Computed values

With HSE06 hybrid DFT, we obtain for a (001)-oriented orthorhombic ZrGe3 surface [Cmcm] (9.6 Å thin film) (remark: doubtful: it includes the strain energy of another functional's geometry) a specific surface energy of 1.13 J/m^2.

With DFT-LDA, we obtain for a (100)-oriented orthorhombic GaInNSb surface [Pmn2_1] (11.5 Å thin film) (remark: doubtful: it includes the strain energy of another functional's geometry) a specific surface energy of 0.38 J/m^2.

Calculations on a (101)-oriented tetragonal ZrMgN2 surface [I4_1/amd] (4.0 Å thin film) with HSE06 hybrid DFT (remark: doubtful) yield a specific surface energy of 1.41 J/m^2.

With PET-MAD-S 1.6 (machine-learned potential), we obtain for a (0001)-oriented trigonal ZnPt6La2 surface [P-3m1] (18.2 Å thin film) a specific surface energy of 1.03 J/m^2.

Calculations on a (010)-oriented monoclinic In5As2Sb3 surface [Cm] (6.7 Å thin film) with DFT-LDA (remark: doubtful: it includes the strain energy of another functional's geometry) yield a specific surface energy of 0.57 J/m^2.

With SevenNet-l3i5 (machine-learned potential), we obtain for the (010) surface of La2CuSn6 [Amm2] (6.7 Å film) a specific surface energy of 0.59 J/m^2.

When Nb (Im-3m) is measured, the mean surface energy is 2.1 J/m² (high temperature, printed temperature unit doubtful). With MEAM (force field), we obtain for the (111) surface of Nb [Fd-3m] (15.4 Å film) a specific surface energy of 2.15 J/m^2.

With MACE-MPA-0 (machine-learned potential), we obtain for the (010) surface of Ag3Zn3Al2 [C2/m] (11.4 Å film) a specific surface energy of 0.67 J/m^2.